Calculated properties

RuNiGe4 (space group R-3m), using the RuNiSi4 cell parameters by PBEsol -> average nearest-neighbor distance 2.354 Å, mean distance between the germanium site and the 10 closest atoms 2.611 Å
In2CTe (space group R3m), ε = +1.5% along [0001], all other strain components zero by PBE -> average nearest-neighbor distance 2.394 Å, d_min(Te–first shell) 2.829 Å, longest Te–neighbour distance in the first coordination sphere 3.270 Å
InGaSSe, sheet, -1.5% biaxial strain in its plane by PBEsol -> average nearest-neighbor distance 2.479 Å, vertical height h between the lowest and highest atoms 5.074 Å, d_min(Ga–first shell) 2.376 Å, longest Ga–neighbour distance in the first coordination sphere 2.605 Å
ordered W0.25Mo0.75Te2 (space group P-6m2), ε = -3% along [11-20], all other strain components zero by rVV10 -> average nearest-neighbor distance 2.749 Å, d_min(Te–first shell) 2.747 Å, longest Te–neighbour distance in the first coordination sphere 2.771 Å
SrGaGeH (space group P3m1), using the CaGaGeH cell parameters by PBE (remark: doubtful) -> average nearest-neighbor distance 2.118 Å
SnV2S6, two-dimensional (2D) nanosheet by PBE -> average nearest-neighbor distance 2.423 Å, vertical height h between the lowest and highest atoms 2.817 Å, lattice parameter a 6.041 Å, mean distance between the vanadium site and the 6 closest atoms 2.404 Å
CsOs2O6 (space group Fd-3m), +3% uniaxial strain along [001], other dimensions held by PBE -> average nearest-neighbor distance 2.083 Å, d_min(Cs–first shell) 3.211 Å, longest Cs–neighbour distance in the first coordination sphere 3.317 Å
ordered WGe0.5Si1.5 (space group P2/m), +1.12% shear deformation between [001] and [010] by r2SCAN -> average nearest-neighbor distance 2.587 Å, d_min(Ge–first shell) 2.637 Å, longest Ge–neighbour distance in the first coordination sphere 2.725 Å
Pb3Ti2SnO9 (space group Cm), -3% uniaxial strain along [001], other dimensions held by PBE -> average nearest-neighbor distance 2.015 Å, d_min(Ti–first shell) 1.743 Å, longest Ti–neighbour distance in the first coordination sphere 1.749 Å
ordered W0.5Mo0.5Al5 (space group P312), +2% equibiaxial strain in (10-10), other strain components zero by PBE -> average nearest-neighbor distance 2.797 Å, d_min(Mo–first shell) 2.792 Å, longest Mo–neighbour distance in the first coordination sphere 2.882 Å
HgBiO2 (space group P21/m) by PBE+D3(BJ) (remark: doubtful) -> average nearest-neighbor distance 2.188 Å, lattice parameter a 6.134 Å, c-axis length 7.107 Å
LaBi2 (space group Cmmm), using the LaSn2 cell parameters by PBEsol -> average nearest-neighbor distance 3.222 Å, mean distance between the bismuth site and the 12 closest atoms 3.410 Å
Ti2Ni (space group I4/mcm), on the lattice of Zr2Ni by r2SCAN -> average nearest-neighbor distance 2.700 Å, mean distance between the titanium site and the 15 closest atoms 3.155 Å
ordered Hf0.25Zr0.75O2 (space group I-42m), ε = +2% along [110], all other strain components zero by PBEsol -> average nearest-neighbor distance 2.077 Å, d_min(O–first shell) 2.068 Å, longest O–neighbour distance in the first coordination sphere 2.092 Å
chromium trioxide (space group Ama2), ε = +1.5% along [001], all other strain components zero by PBE+D3(BJ) -> average nearest-neighbor distance 1.626 Å, d_min(O–first shell) 1.581 Å, longest O–neighbour distance in the first coordination sphere 1.756 Å
InGa4AlP6 (space group P3m1), using the InGa4AlAs6 cell parameters by r2SCAN -> average nearest-neighbor distance 2.471 Å, mean distance between the phosphorus site and the 4 closest atoms 2.488 Å
TiWMo2Se6Te2 (space group Cm), +1% biaxial strain in the (100) plane, other dimensions held by PBE+D3(BJ) -> average nearest-neighbor distance 2.567 Å, d_min(W–first shell) 2.537 Å, longest W–neighbour distance in the first coordination sphere 2.737 Å
Sc2GaN3 (space group P3m1), on the lattice of In2GaN3 by PBEsol -> average nearest-neighbor distance 2.065 Å, mean distance between the scandium site and the 4 closest atoms 2.115 Å
Ga6PAs4Sb (space group R3), on the lattice of In6PAs4Sb by PBE -> average nearest-neighbor distance 2.647 Å, mean distance between the gallium site and the 4 closest atoms 2.696 Å
ordered PbSnS1.5Se0.5 (space group Pm), +4.5% shear deformation between [010] and [100] by PBEsol -> average nearest-neighbor distance 2.834 Å, d_min(Sn–first shell) 2.768 Å
Si4Ge3C (space group P-43m), -1.5% uniaxial strain along [111], other dimensions held by PBE -> average nearest-neighbor distance 2.153 Å, d_min(C–first shell) 2.012 Å, longest C–neighbour distance in the first coordination sphere 2.026 Å
LaLuAl2O6 (space group I-42m), ε = +2% along [110], all other strain components zero by PBE -> average nearest-neighbor distance 2.015 Å, d_min(La–first shell) 2.495 Å, longest La–neighbour distance in the first coordination sphere 2.944 Å
PtCoB2 (space group Pmn21), on the lattice of FeCoB2 by PBEsol -> average nearest-neighbor distance 1.910 Å, mean distance between the platinum site and the 7 closest atoms 2.222 Å
monoclinic tantalum ditelluride (space group C2/m), +2.4% equibiaxial strain in (001), other strain components zero by PBE+D3(BJ) -> average nearest-neighbor distance 2.752 Å, d_min(Te–first shell) 2.677 Å, longest Te–neighbour distance in the first coordination sphere 2.906 Å